| Crystal | Symmetry | Case | Theory | Remark | Result |
|---|---|---|---|---|---|
| B<sub>4</sub>CoFeNi<sub>2</sub> | Pm | - | LDA | - | DOS within ~0.2 eV of E<sub>F</sub> 0.393 states/eV per atom |
| BaO<sub>6</sub>SrZr<sub>2</sub> | P4/mmm | - | r²SCAN | - | mass per unit volume 5.731 g/cc; ⟨d<sub>NN</sub>⟩ 2.253 Å; unit cell dimension a 4.178 Å; lattice parameter c 8.356 Å; average nearest-neighbor distance at the 6-coordinate Zr site 2.089 Å |
| Cu<sub>2</sub>NiPt | Pmm2 | - | r²SCAN | doubtful: it includes the strain energy of another functional's geometry | E<sub>form</sub> -0.06 eV per atom |
| HfN<sub>8</sub>TiZr<sub>6</sub> | P2/m | - | PBEsol | - | average volume per atom 11.5 A^3/atom |
| ordered Ba<sub>0.5</sub>Ca<sub>0.5</sub>F<sub>2</sub> | R-3m | constrained to the SrCaF<sub>4</sub> lattice | PBEsol | without LO-TO splitting | ω<sub>max</sub>(Γ) 388 1/cm |
| Al<sub>4</sub>AsGaP<sub>4</sub> | R3m | under 4 GPa | PBEsol | - | hole conductivity effective mass (directional harmonic mean) 0.334 m₀ |
| ordered W<sub>0.5</sub>Mo<sub>0.5</sub>Si<sub>2</sub> | C2/m | (001) biaxial strain, ε = +2.25% | PBE | - | maximum first-shell W–neighbour separation r<sub>max</sub> 2.690 Å; ε<sub>zz</sub> (z normal to the (001) plane) -0.984 % |
| ZrTa6C7 | R-3m | at 16 GPa | PET-OMAD-S (machine-learned potential) | - | average volume per atom 10.6 A^3/atom |